DFT results

Calculations on the (010) surface of TlNi3O6 [C2/m] (12.7 Å film) with DFT (PBEsol) yield a mean NN distance of 1.931 Å, a film thickness t from the outermost nuclear positions of 11.12 Å and a minimum nearest-neighbour distance of 1.760 Å.
Calculations on C4 Mo2 Nb1 Si1 [P3m1] with DFT (r2SCAN) yield a DOS near E$_{F}$ (about ±0.4 eV) of 0.454 states/eV per atom.
Calculations on the ordered Rb$_{0.5}$Na$_{2.5}$As(010) surface [Immm] (4.5-Å-thick slab) with DFT (PBEsol) yield an electron affinity χ of 2.28 eV.
With DFT (PBEsol), we obtain for Al1 Ga1 S1 Se2 [Cc] an electron effective mass of 0.21 m₀.
Calculations on a two-dimensional structure of ordered W$_{0.5}$Mo$_{0.5}$S$_{0.5}$Se$_{1.5}$ [P2$_{1}$/m] (1-layer) with r²SCAN+D3(BJ)-ATM (remark: doubtful) yield an electron affinity χ of 4.05 eV.
Calculations on Al5 Co1 Cu2 Rh2 [Amm2] with DFT (PBEsol) yield a polycrystalline longitudinal sound velocity of 6.077 km s⁻¹, a transverse sound velocity v$_{t}$ of the polycrystalline aggregate of 2.990 km s⁻¹ and a θ$_{D}$ from elastic constants of 428.3 K.
Calculations on Ge2 O3 Se1 [P2$_{1}$] with hybrid DFT (HSE06) yield a calculated density of 3.993 g cm⁻³, a mean NN distance of 1.839 Å, a unit-cell parameter a of 5.155 Å, a lattice parameter b of 7.443 Å, a c-axis lattice parameter of 5.901 Å and a lattice parameter β (conventional cell) of 90.91 degrees.
Calculations on a neutral Ga antisite on the In site (GaIn) (site 1 of 4) in ordered In$_{0.5}$Ga$_{0.5}$Se$_{0.625}$Te$_{0.375}$ [Pm] (periodic cell with 32 atoms) with HSE06+D3(BJ) yield a calculated maximum bandgap in the neighbourhood of the Fermi energy of 1.150 eV and a calculated gap between the highest occupied and lowest unoccupied levels of 1.150 eV.
Calculations on Cu substituting for In (11-fold site) in Ni2In3 [P-3m1] (1 in 18) with hybrid DFT (HSE06) (remark: doubtful: the average over energy may be far from the value at the Fermi level itself, and can even change the other way) yield a DOS near E$_{F}$ (about ±0.4 eV) of 0.279 states/eV per atom.
With hybrid DFT (HSE06), we obtain for substitutional Zn on the Sb site (ZnSb) (site 1 of 2) in GeSb$_{2}$Te$_{4}$ (GST-124) [R3m] (1 out of 8) a calculated maximum bandgap in the neighbourhood of the Fermi energy of 0.368 eV and a calculated gap between the highest occupied and lowest unoccupied levels of 0.000 eV.
With optPBE-vdW, we obtain for BaMgBi2O5 [Immm] a direction-averaged hole mass m$_{h}$ (harmonic mean) of 0.868 m₀.
With DFT (r2SCAN), we obtain for Ru8 Si1 [C2/m] a DOS near E$_{F}$ (about ±0.4 eV) of 0.916 states/eV per atom.
With DFT (PBEsol), we obtain for the Cd2 In1 Na1 S4(100) surface [I-42m] (12.1-Å-thick slab) a surface energy γ of 0.56 J m⁻².
Calculations on Ba2Al [P-62m] with hybrid DFT (HSE06) yield an enthalpy of formation of -0.06 eV per atom.
Calculations on a neutral As vacancy (site 4 of 5) in Al7P2As5 [Cm] (42-atom cell, from the pure elements) with optPBE-vdW (remark: doubtful: it includes the strain energy of another functional's geometry) yield an E$_{f}$ of 3.73 eV.
With DFT (r2SCAN), we obtain for Ba1 Co1 Ga6 [P4/mmm] (remark: doubtful: two programs disagree under PBEsol) a c-axis lattice parameter of 8.231 Å.
With DFT (PBEsol), we obtain for a neutral Cu vacancy defect (VCu) in Ba1 Cu2 Ge1 S4 [P3$_{1}$21] (periodic cell with 24 atoms) (remark: doubtful) a total spin moment m$_{s}$ of the cell of 0.225 μ_B and a maximum local spin moment of 0.036 μ_B.
With rMS-RPBEl, we obtain for O substituting for N in CrWCN [P3m1] (1 in 9) (remark: doubtful) a spin polarization around the Fermi energy of 37.31 % and a maximum local spin moment of 1.841 μ_B.
With PET-OMat-S (machine-learned potential), we obtain for the Sn2 Sr1 Zn1(010) surface [P2$_{1}$/m] (13.5-Å-thick slab) a surface energy γ of 0.48 J m⁻².
With AM05, we obtain for V3 W5 [Im-3m] a DOS near E$_{F}$ (about ±0.4 eV) of 0.657 states/eV per atom.
With DFT (PBEsol), we obtain for substitutional Ni on the Pt site (NiPt) in Nb1 Pt2 [Immm] (1 out of 18) a ΔE$_{sub}$ of 0.72 eV.
Calculations on a neutral Ba vacancy defect (VBa) in Au4 Ba2 In3 Sb1 [P-4m2] (30-atom supercell, elemental reference states) with r²SCAN+SOC (remark: doubtful: it includes the strain energy of another functional's geometry) yield an E$_{f}$ of 3.36 eV.
With MS-PBEl, we obtain for a neutral Ga vacancy defect (VGa) (site 1 of 2) in Ca1 Ga4 [P-1] (25-atom simulation cell, Ga-rich chemical potentials) (remark: doubtful: it includes the strain energy of another functional's geometry) an E$_{f}$ of 0.63 eV.
Calculations on a two-dimensional structure of Co1 I3 [R-3] (thickness of 2 layers) with rVV10 (remark: doubtful) yield a direction-averaged hole mass m$_{h}$ (harmonic mean) of 2.414 m₀.